Computed values

r2SCAN on HSE06 geometries predicts that Ir(i) in 4H-silicon carbide (4H polytype, charge 0, spin 1/2, about C1 symmetry) has a total spin population on the C atoms of 0.57 electrons, a total spin population on the Ir atoms of 0.24 electrons and a total spin population on the Si atoms of 0.20 electrons.